Calculated properties

[LDA] wurtzite GaN doped with 33.3% Gd on the cation sites, uniform switching path through layered-hexagonal, (0001) film, ε_biax = 0%, one quasirandom Ga₃₂Gd₁₆N₄₈ cell (remark: the same calculation in r2SCAN+rVV10 missed its lab check; real films switch at far lower fields): ideal coercive field from the steepest point of the switching energy profile, forward = 30.2 MV/cm, homogeneous-switching coercive field from the path's steepest slope, backward = 30.7 MV/cm
[LDA] wurtzite GaN with Ca on 16.7% of the cation sites and Zr on 16.7% of the cation sites, (0001) film at 0% biaxial strain, one quasi-random Ga32Ca8Zr8N48 cell, uniform polarization reversal through the layered hexagonal structure (remark: the same calculation in r2SCAN+rVV10 missed its lab check; real films switch at far lower fields): ideal coercive field from the steepest point of the switching energy profile, forward = 24.4 MV/cm, homogeneous-switching coercive field from the path's steepest slope, backward = 25.9 MV/cm